Task: estimate the r2SCAN+U result for Sr$_{4}$Ti$_{3}$TaO$_{12}$ (space group Im$\bar{3}$m, No. 229).
Answer: incompressibility K 186 GPa

Q: What does r2SCAN+rVV10 give for BaSbSe$_{2}$F (space group P4/nmm, No. 129)?
A: The incompressibility K is 48.3 GPa.